Crystal & Case & Theory & Remark & Result \\
\hline
[Al(CHO$_2$)(H$_2$O)$_5$]2+ cation in aqueous media & octahedral, singlet, ligand bound by 1 carboxyl O; ligand, in any protonation state: formate & B3LYP-D4/C-PCM with no outer waters & - & O–H bond length for the most positively charged H 0.972 Å; zero-point energy 397.9 kJ/mol; CN_Al 6 \\
clean (001) surface of silicon with 2×1 periodicity & reaction 2 P (top layer) → P2(g) + a dimer vacancy (desorption of a group V dimer) at the two atoms of one dimer (bare P and bare P), surface cell area 2.36 nm² & RPBE//r2SCAN+rVV10 & not checked against measurements; its electronic state is in doubt & ΔE to the non-interacting products (reaction energy) 4.10 eV \\
aqueous conversion of [B(HPO4)(OH)2]⁻ (trigonal planar, singlet, ligand bound by 1 phosphoryl O, protonated at phosphoryl O) to [B(H2PO4)(OH)3]⁻ (tetrahedral, singlet, ligand bound by 1 phosphoryl O, protonated at phosphoryl O ×2) & balanced by liquid water; ligand, in any protonation state: phosphate & ωB97M-V/SMD//B3LYP-D4 with 12 explicit outer waters and a learned potential's vibrations & not checked against measurements; unsure by about 10 kJ/mol & standard-state Gibbs free energy change (25 °C) 20.0 kJ/mol \\
a-InGaZnO$_4$ cooled at a rate of 270 × 10¹² K/s & Ga atom (bonded to 4 O; to 5 O without the defect; 2.38 Å from the defect) at interstitial H (charge +1; as a hydroxyl; nearest metals Zn at 2.2 Å, Ga at 2.4 Å, Zn at 2.6 Å, Zn at 2.7 Å and In at 2.7 Å) & LAK on r2SCAN geometries & such values missed their lab check; a learned potential made the glass; the sign means little, as η is near 1 & NQCC C_Q for Ga-71 16.5 MHz \\
amorphous 2:2:1 indium-gallium-zinc oxide & In atom (with a share of the trapped electrons; neighbours O at 2.07, 2.12, 2.32 and 2.51 Å; nearest metal In at 2.74 Å; 2.64 Å from the defect) at interstitial H (charge -1; as a hydroxyl; nearest metals In at 2.6 Å, Ga at 2.7 Å, In at 2.8 Å, In at 2.9 Å and In at 2.9 Å) & r2SCAN ΔSCF & not checked against measurements; a learned potential made the glass; the structure isn't a minimum in HSE06; metals trap two of the electrons, and in HSE06 such forms are almost never as stable as charge +1; includes a lasting rearrangement of the glass; without the cell's charged background, about 0.2 eV higher per unit of positive charge & ΔBE(In 3d) relative to the In mean in the defect-free film -0.55 eV \\
bare Ta(110) & ordered monolayer of the phosphonic acid C8H19O3P (R-PO(OH)2 → RPO3H* + ½ H2, R = octyl), 5.21 molecules per nm², 2 per cell & optB88-vdW on rev-vdW-DF2 geometries & not checked against measurements; noisy by about 0.05 eV & bare-surface work function Φ$_0$ 4.99 eV \\
F atom transfer from adsorbed SiF$_3$I to the Si-terminated (112) surface of tetragonal WSi$_2$, leaving SiF$_2$I* & - & rev-vdW-DF2 & this method missed its lab check & activation energy from the adsorbed reactant 0.86 eV; transition-state energy relative to the gas-phase reactant 0.48 eV \\
Si(100)-(2×1):Cl with one Cl per dimer atom & etch step (*O)(*Si)(*SiCl)SiCl + Cl2(g) → (*Si)(*SiCl)SiCl2 + *OCl (Cl2 breaking the Si-O back bond; O inserted in one of its back bonds), 1.18 nm² supercell & RPBE//r2SCAN+rVV10 & not checked against measurements & ΔE$_{rxn}$ from isolated reactants to product 3.18 eV \\